Within r²SCAN+rVV10 and r²SCAN, SrLaCuTe₂S (Cmcm) is found to have a strongest infrared line wavenumber of 239 cm-1, an intensity of the strongest IR band of 441 km/mol, a total IR intensity of 1533 km/mol and a frequency of the highest polar LO mode of 277 cm-1.
Within r²SCAN+rVV10 and r²SCAN, BaSr₂CaSb₂O (I4mm) is found to have a strongest infrared line wavenumber of 292 cm-1, an intensity of the strongest IR band of 1417 km/mol, a total IR intensity of 3189 km/mol and a frequency of the highest polar LO mode of 337 cm-1.
Within r2SCAN, Cd₂P₃Cl (C2/c) is found to have a strongest infrared line wavenumber of 138 cm-1, an intensity of the strongest IR band of 202 km/mol, a total IR intensity of 778 km/mol and a frequency of the highest polar LO mode of 449 cm-1.
Within r2SCAN, Sr₂Bi₂O₂Se₃ (C2/m) is found to have a strongest infrared line wavenumber of 507 cm-1, an intensity of the strongest IR band of 1466 km/mol, a total IR intensity of 5207 km/mol and a frequency of the highest polar LO mode of 572 cm-1.
Within r²SCAN+rVV10 and r²SCAN, W3Se2S4 (P3m1) is found to have a strongest infrared line wavenumber of 253 cm-1, an intensity of the strongest IR band of 30.4 km/mol, a total IR intensity of 47.6 km/mol and a frequency of the highest polar LO mode of 435 cm-1.
Within r²SCAN+U and HSE06, mozartite CaMnSiO₄(OH) is found to have a strongest infrared line wavenumber of 2477 cm-1, an intensity of the strongest IR band of 4139 km/mol, a total IR intensity of 11343 km/mol and a frequency of the highest polar LO mode of 2620 cm-1.
Within r²SCAN and HSE06, Ca₂NiN₂ (I4/mmm) is found to have a strongest infrared line wavenumber of 739 cm-1, an intensity of the strongest IR band of 1987 km/mol, a total IR intensity of 4312 km/mol and a frequency of the highest polar LO mode of 859 cm-1.
NaCrF4 (P21/c) was studied in r²SCAN+U and HSE06, where its strongest infrared line wavenumber equals 515 cm-1, its intensity of the strongest IR band equals 412 km/mol, its total IR intensity equals 1670 km/mol and its frequency of the highest polar LO mode equals 673 cm-1.
LaSiBO₅ stillwellite (P3₁21) was studied in r2SCAN, where its strongest infrared line wavenumber equals 883 cm-1, its intensity of the strongest IR band equals 1966 km/mol, its total IR intensity equals 7137 km/mol and its frequency of the highest polar LO mode equals 1132 cm-1.
Within r2SCAN, Ca₂Pd₃O₈ (R-3m) is found to have a strongest infrared line wavenumber of 503 cm-1, an intensity of the strongest IR band of 5340 km/mol, a total IR intensity of 8456 km/mol and a frequency of the highest polar LO mode of 665 cm-1.
Within r²SCAN+rVV10 and r²SCAN, SbPS (P1) is found to have a strongest infrared line wavenumber of 443 cm-1, an intensity of the strongest IR band of 182 km/mol, a total IR intensity of 672 km/mol and a frequency of the highest polar LO mode of 460 cm-1.
Within r²SCAN+rVV10 and r²SCAN, Ba2Mg2As3 (C2/m) is found to have a strongest infrared line wavenumber of 240 cm-1, an intensity of the strongest IR band of 391 km/mol, a total IR intensity of 1995 km/mol and a frequency of the highest polar LO mode of 306 cm-1.
YSc3(BO3)4 (P-1) was studied in r2SCAN, where its strongest infrared line wavenumber equals 1212 cm-1, its intensity of the strongest IR band equals 5609 km/mol, its total IR intensity equals 21282 km/mol and its frequency of the highest polar LO mode equals 1382 cm-1.
Within r2SCAN, La2O(CN2)2 (C2/c) is found to have a strongest infrared line wavenumber of 2031 cm-1, an intensity of the strongest IR band of 4424 km/mol, a total IR intensity of 9922 km/mol and a frequency of the highest polar LO mode of 2120 cm-1.
AlPO₄ (aluminum phosphate) (C2) was studied in r2SCAN, where its strongest infrared line wavenumber equals 1120 cm-1, its intensity of the strongest IR band equals 677 km/mol, its total IR intensity equals 4368 km/mol and its frequency of the highest polar LO mode equals 1266 cm-1.
NaAlO2 (Pna21) was studied in r2SCAN, where its strongest infrared line wavenumber equals 793 cm-1, its intensity of the strongest IR band equals 376 km/mol, its total IR intensity equals 1969 km/mol and its frequency of the highest polar LO mode equals 922 cm-1.